Calculations on the Mo-Re compound Mo2Re [P-3m1, trigonal] with r²SCAN+rVV10 yield a bulk modulus K of 315 GPa.
With r²SCAN+rVV10, we obtain for the Ag-Bi compound AgBi3 [R-3m, rhombohedral] a bulk modulus K of 61 GPa.
With r²SCAN, we obtain for the barium lead aluminum oxide BaPbAl4O8 [Pm, monoclinic] a bulk modulus K of 83 GPa.
With r²SCAN+rVV10, we obtain for ScSbTe3 [Pnma, orthorhombic] a bulk modulus K of 28 GPa.
With r²SCAN+rVV10, we obtain for the calcium gold silicide CaAu2Si2 [I4/mmm, tetragonal] a bulk modulus K of 109 GPa.
Calculations on CsRu(CN)3 [I-43m, cubic] with r²SCAN+rVV10 yield a bulk modulus K of 86 GPa.
Calculations on Sc2SbSe [Pmmn, orthorhombic] with r²SCAN yield a bulk modulus K of 75 GPa.
Calculations on the rhodium iridium selenide RhIrSe3 [R32, rhombohedral] with r²SCAN+rVV10 yield a bulk modulus K of 144 GPa.